Calculated properties

unsupported (011) nanosheet comprising 8 cationic layers of orthorhombic Pca21-ZrO2, polarization along c, fluorine substituted for oxygen 2:1 on both surfaces, 3 O replaced per surface per 38 Å² cell / one-shot HSE06 on r2SCAN+rVV10 orbitals and geometries (remark: not checked against measurements; includes the effect of the field from its faces' net charge; rough, as the bare film leaves this phase) / reaction energy relative to the bare film per O replaced by 2 F, consuming HF and releasing H2O (negative if favorable): -1.458 eV
a free-standing (001) film of 4 cation layers cut from polar orthorhombic (Pca21) HfO2, polar axis c, with 2 × (O replaced by 2 F) on each face per 26 Å² cell, faces named by its polarization as cut / r2SCAN+rVV10 (remark: not checked against measurements; the film left that phase as it relaxed, and what it became depends on the search; rough, as the bare film leaves this phase) / reaction energy relative to the bare film per O replaced by 2 F, consuming HF and releasing H2O (negative if favorable): -2.777 eV
unsupported (011) nanosheet comprising 8 cationic layers of orthorhombic Pca21-Hf0.5Zr0.5O2, polar axis c, Hf and Zr in alternate planes, at -3% biaxial strain, with 1 × (OH⁻ added on the positive face and H⁺ added on the negative face) per 35 Å² cell / r2SCAN+rVV10 (remark: not checked against measurements; rough, as the bare film leaves this phase) / E(products) − E(reactants) per pair of charges put on the faces when the bare slab takes up H2O: -0.891 eV